{"compound": "the reaction Al(iPr-amd)(CH3)* → Al(iPr-amd)* + CH3* on Al-terminated Ni2Al3(10-11)", "system": "iPr-amd: N,N'-diisopropylacetamidinate", "method": "harmonic transition-state theory on r2SCAN+rVV10//rev-vdW-DF2", "remark": "the same calculation in rev-vdW-DF2 missed its lab check on barriers; a much lower path may exist", "log₁₀ of the forward rate constant kf (s⁻¹) at 200 °C": 1.3, "log₁₀ of the forward rate constant kf (s⁻¹) at 300 °C": 3.8, "log₁₀ of the forward rate constant kf (s⁻¹) at 400 °C": 5.5, "log10 of the reverse rate coefficient in s⁻¹ per surface site at 300 °C, for unit coverages of the reacting species": 6.8}
{"compound": "Mg migration in bulk Mo", "method": "DFT (PBEsol)", "remark": "the same calculation in r2SCAN missed its lab check", "energy penalty for substitutional occupancy by Mg relative to its most stable state there [eV]": 0.00, "energy of the Mg_Mo–v_Mo pair above the most favourable Mg configuration there [eV]": 2.84}
{"compound": "N_O defect near the interface between amorphous Al2O3 and the amorphous InGa3Zn2O8 beneath it", "system": "at a depth of 0.2 Å in amorphous InGa3Zn2O8 from interface 1, with 1 Al, 1 Ga and 1 Zn nearest neighbors", "method": "r2SCAN meta-GGA", "remark": "one site in one model; shallow levels aren't counted; a nearby site is lower; a lower state of another sort isn't counted; includes a wider rearrangement of the stack", "stable charge state at the VBM of amorphous InGa3Zn2O8 [e]": 4, "stable charge state at the CBM of amorphous InGa3Zn2O8 [e]": -1}
{"compound": "ligand-exchange reaction B(CH3)3(g) + SiH3N(CH3)2(g) → B(CH3)2(N(CH3)2)(g) + SiH3CH3(g)", "method": "r2SCAN-D4//ωB97X-D3(BJ)", "remark": "not checked against measurements", "enthalpy of activation at 298 K (singlet pathway, from separated reactants) [kJ mol⁻¹]": 82.1}